single-layer SnS-type Si2SSe with upper Si/S and lower Si/Se atoms, relaxed from a polar initial structure by HSE06 on r2SCAN+rVV10 geometries (remark: not checked against measurements; another form is lower than the polar one) => valence band maximum at the Γ point with respect to the top-surface vacuum level -5.681 eV, CBM at Y vs. vacuum (top surface) -3.705 eV
Ir in Fm-3m, triangular 10-atom Ir islands on the (111) surface, unreconstructed, one layer high on the crystal's own sites, 6×6 cell, one bounded by A steps (square microfacets) and one by B steps (triangular microfacets) by r2SCAN+rVV10 on rescaled PBEsol geometries (remark: not checked against measurements; includes the corners and the periodic images) => relative energy of the island with A-type edges with respect to the one with B-type edges 918 meV, A-step minus B-step island energy, normalised by the perimeter length in interatomic spacings 68.4 meV
MgSe2Zn in P-4m2, no. 115, iron on the magnesium site, chemically ordered alloy by DD-RSH-CAM => nearest-neighbour distance dNN of Fe (neighbour: Se), charge +1 2.45 Å, iron displacement from the lattice site in the +1 charge state 0.01 Å, nearest-neighbour distance dNN of Fe (neighbour: Se), charge 0 2.53 Å, iron displacement from the lattice site in the 0 charge state 0.01 Å
reaction NH* → H* + N* on Al/Ni-terminated NiAl(110) precovered with 7.5 Al(CH3) per nm², surface cell area 0.94 nm² by optB88-vdW//rev-vdW-DF2 (remark: the same calculation in rev-vdW-DF2 missed its lab check on clean surfaces' barriers; the barrier may be too high, as the path starts above the reactants' lowest state; the surface itself rearranges; the layer rearranges into a higher form than its reference, and a lower one may exist) => reverse Ea relative to isolated adsorbed products 2.00 eV, ETS(covered) − ETS(clean), both relative to the gas phase 1.64 eV
transition state of the gas-phase abstraction Si(CH3)3(N(CH3)2) + O → Si(CH3)3(N(CH2)(CH3)) + OH, reaction path with spin multiplicity 3 by ωB97X-D3(BJ) => abs(ν_imag) 88 cm-1, Hirshfeld charge of the first reactant fragment 0.05 e, net spin population on the first reactant fragment 0.18
wurtzite AlN in P63mc, Ga on Al's site next to interstitial N, in its lowest form at each charge by HSE06 (remark: not checked against measurements) => change in defect formation energy at -1.5% volumetric strain under hydrostatic deformation, charge state +2, Fermi level at the VBM 288 meV, change in defect formation energy at +1.5% volumetric strain under hydrostatic deformation, charge state +2, Fermi level at the VBM -283 meV, formation energy at -2% (001) biaxial strain relative to the unstrained crystal, charge state +2, Fermi level at the valence band maximum 101 meV, formation energy at +2% (001) biaxial strain relative to the unstrained crystal, charge state +2, Fermi level at the valence band maximum -137 meV, ΔE_form (-1% strain, uniaxial stress ∥ [100], q = +2, EF at VBM, most stable orientation) 2 meV, ΔE_form (+1% strain, uniaxial stress ∥ [100], q = +2, EF at VBM, most stable orientation) -27 meV
In-Zn-O in the amorphous phase (In:Zn at. ratio 1:5), O atom (neighbours Zn at 1.94 Å (which has 3 O), Zn at 2.00 Å (4 O), Zn at 2.00 Å (4 O), Zn at 2.09 Å (4 O); 2.35 Å from the defect) at an O vacancy (charge +2; the missing O was bonded to 4 Zn; nearest metals Zn at 2.0 Å, Zn at 2.4 Å, Zn at 2.4 Å, Zn at 2.5 Å and Zn at 3.2 Å) by r2SCAN with a full core hole (remark: such values missed their lab check; a learned potential made the glass; includes a lasting rearrangement of the glass) => O K-edge XAS onset shift vs. the same atom in the defect-free structure -0.05 eV, O K-edge XAS spectral centroid relative to that of the same atom in the absence of the defect -0.32 eV
gaseous SbCl2(OiPr), name: dichloro(isopropoxo)antimony by B2GP-PLYP-D3(BJ)//ωB97X-D3(BJ) (remark: not checked against measurements) => IE_v 10.45 eV, adiabatic electron affinity 1.44 eV, vertical photodetachment energy of the anion 3.22 eV
beta-Si3N4 in P63/m, P on N's site, 6h N site, charge -2, P relaxed off the site, no free-carrier scattering, 1e20 defects/cm³ by PBEsol (partly with r2SCAN force constants) + T-matrix and Boltzmann transport (remark: the same calculation in r2SCAN missed its lab check on dopants that give free carriers; the defect's scattering is probably a little low; this method makes the pure crystal's conductivity far too high) => avg. phonon-defect relaxation rate 1/τ_def (f = 2 THz) 1.2 ns⁻¹, avg. phonon-defect relaxation rate 1/τ_def (f = 3 THz) 13 ns⁻¹, avg. phonon-defect relaxation rate 1/τ_def (f = 4 THz) 75 ns⁻¹, avg. phonon-defect relaxation rate 1/τ_def (f = 6 THz) 210 ns⁻¹, avg. phonon-defect relaxation rate 1/τ_def (f = 8 THz) 220 ns⁻¹, avg. phonon-defect relaxation rate 1/τ_def (f = 12 THz) 190 ns⁻¹
hexagonal 4H-SiC(11-20), initially bare, with I adsorbed at 7.5 per nm², 1.07 nm² surface cell by r2SCAN+rVV10 (remark: from a provisional projection) => mean ICOHP of the intact C–Si back bonds before modification, for surface C bonded to 1 I of the added atoms -8.53 eV, post-modification mean ICOHP of surviving back bonds to Si at surface C bonded to 1 added I -7.13 eV
As DB with one Al, one Ga and one In back bond near the Al2O3/As-terminated In0.5Ga0.5As(001) interface, 1.1 Å into the In0.5Ga0.5As from interface 1, the upper As-terminated (001) face of In0.5Ga0.5As against Al2O3, total charge 0, reaction: among the atoms of As• + NH3, a step that breaks As-As and N-H and forms As-H and As-N by r2SCAN (remark: one path at one site in one model; not checked against measurements) => total-energy change from initial to final state 0.70 eV
a Si dangling bond (backed by two Si and one O) with added H near the interface of Hf0.5Zr0.5O2/SiO2 on Si(001), 0.6 Å into the Si from interface 1, the upper (001) face of Si against SiO2 by HSE06 (remark: one site in one model; shallow levels aren't counted; a lower structure may be missing) => Fermi-level-independent charge state within the band gap of Si 0.00 e
one Pd-for-Al substitution 2.3 Å deep in θ-CuAl2(001) with Al termination by rev-vdW-DF2 (remark: this method missed its lab check on pure metals) => Pd_Al defect formation energy with chemical potentials from solid Pd and solid Al -0.82 eV, E_seg (vs. equivalent site 4.7 Å deep, negative when this site is preferred) -0.02 eV
monoclinic hafnium oxide, tungsten on the hafnium site adjacent to tin on the hafnium site, charge +1, spin 1/2, about C1 symmetry, nucleus: Sn with 6 O at 2.02 to 2.17 Å, part of the defect, 3.65 Å from the atom with the most spin by HSE06 (remark: the isotropic part lacks core polarization) => A(¹¹⁹Sn) principal value (smallest in magnitude) -78.5 MHz, ¹¹⁹Sn HFC tensor principal value (second largest in magnitude) -78.9 MHz, principal ¹¹⁹Sn hyperfine coupling constant of largest magnitude -85.8 MHz
bare (110)-oriented molybdenum surface, Si atom (in C8H21N2Si; bonded to H and 2 N, and to 4 Mo of the surface) of reacted SiH2(NHtBu)2 (split into C8H21N2Si (on Mo) and H (on Mo)), surface concentration Γ = 0.65 nm⁻² by r2SCAN on r2SCAN+rVV10 geometries (remark: other products may be lower) => ground-state q_Bader(Si) 1.67 e, Bader charge on core-ionised Si, counting the hole's positive charge 0.97 e, adsorbate's uptake of Bader electrons in response to core ionisation (overstates the charge transfer) 1.10
hydroxylated hexagonal La2O3(0001), with 10.0 OH per nm², band of the antisymmetric La-O stretch of OH bonded to three La (mixed with the bend of OH bonded to three La; 4 modes per cell), 1.2 nm² cell by r2SCAN+rVV10 (remark: not checked against measurements; one of several forms of this termination; less sure, as it couples to atoms that were held) => IIR per cell (E ⊥ surface) 12 km/mol